We ran optB88-vdW on neutral antisite Sc on the Ga sublattice (Sc_Ga) in Sc3Rh2PdGa3 (space group P31m, trigonal) (27-atom cell, μi = μi(pure element)) (remark: doubtful: it includes the strain energy of another functional's geometry) and found that its defect formation energy is 0.34 eV. We ran HSE on Fr4OCl2 (100) (space group I4/mmm, tetragonal) (5.8 Å slab) and found that its electron affinity (EA) is 1.08 eV. We ran mBJ on P-site Ge (Ge_P) in Mg2BiPO6 (space group Cmcm, orthorhombic) (1 in every 4 substituted) and found that its total spin magnetic moment of the cell is 1 μ_B and its largest local magnetic moment (spin contribution) is 0.760 μ_B. When BeZnTe2 (010) (space group Pna2_1, orthorhombic) (4.1 Å slab) is calculated with HSE12, the electron affinity (EA) is 2.68 eV.